Computed values

| compound | symmetry | system | lab value | method | remark | result |
|---|---|---|---|---|---|---|
| NbCrN | P4/nmm | -0.5% biaxial strain in the (001) plane | - | DFT (PBE) | - | electronic density of states near the Fermi level (within about 0.2 eV) 0.371 states/eV per atom; elastic strain energy 1.211 meV/atom; half-trace of the in-plane stress tensor (compression negative) -3.569 GPa |
| HgBa2CuO4 | P4/mmm | +3% biaxial strain in the (001) plane, other dimensions held | - | BLYP | - | electronic density of states near the Fermi level (within about 0.2 eV) 0.107 states/eV per atom; elastic strain energy 16.94 meV/atom; half-trace of the in-plane stress tensor (compression negative) 4.297 GPa |
| WReSe4 | P-6m2 | at 1 GPa | - | PBE+D3(BJ) | - | electronic density of states near the Fermi level (within about 0.2 eV) 0.545 states/eV per atom; max. atomic spin moment ms 0.000 μ_B |
| ZrW2MoN4 | P2/m | -0.8% uniaxial strain along [100] | - | DFT (PBEsol) | doubtful: the k-mesh, or the interpolation on it, may be too coarse | electronic density of states near the Fermi level (within about 0.2 eV) 0.406 states/eV per atom |
| orthorhombic CN2Ti3 | Immm, orthorhombic | ε_biax = -0.8% in the (001) plane | - | DFT (PBE) | - | electronic density of states near the Fermi level (within about 0.2 eV) 0.364 states/eV per atom; elastic strain energy 2.404 meV/atom; half-trace of the in-plane stress tensor (compression negative) -4.875 GPa |
| orthorhombic TaW | Cmmm, orthorhombic | - | - | r2SCAN meta-GGA | - | electronic density of states near the Fermi level (within about 0.2 eV) 0.724 states/eV per atom; average band velocity magnitude at EF 6.564 10⁵ m/s |
| rhombohedral AlBi2O6Ti | R3, rhombohedral | - | - | PBE+U | - | electronic density of states near the Fermi level (within about 0.2 eV) 0.327 states/eV per atom |
| tetragonal BaO4RuSr | I4mm, tetragonal | - | - | r2SCAN meta-GGA | - | electronic density of states near the Fermi level (within about 0.2 eV) 0.521 states/eV per atom |
| orthorhombic Cu3Ni3Sn2 | Amm2, orthorhombic | ε_biax = +2.4% in the (001) plane | - | DFT (PBEsol) | - | electronic density of states near the Fermi level (within about 0.2 eV) 0.536 states/eV per atom; elastic strain energy 10.46 meV/atom; half-trace of the in-plane stress tensor (compression negative) 5.195 GPa |
| cubic AuInLu6 | Pm-3, cubic | - | - | DFT (PBE) | - | electronic density of states near the Fermi level (within about 0.2 eV) 1.121 states/eV per atom |
| B2 MnPd | Pm-3m, cubic | - | MnPd (P4/mmm): ordered moment = 4.4 μB (for Mn, neutron diffraction) | DFT (PBEsol) | not the ground state | electronic density of states near the Fermi level (within about 0.2 eV) 0.567 states/eV per atom; average band velocity magnitude at EF 5.859 10⁵ m/s; spin polarisation in the vicinity of the Fermi level -42.53 %; max. atomic spin moment ms 3.904 μ_B; direction-averaged Drude plasma frequency 6.638 eV; mean ρ0 × λ over crystal directions 8.022 10⁻¹⁶ Ω m² |
| hexagonal AlC2GeSc4 | P-6m2, hexagonal | [0001] axis strained uniaxially by -1.5% | - | DFT-LDA | - | electronic density of states near the Fermi level (within about 0.2 eV) 0.468 states/eV per atom |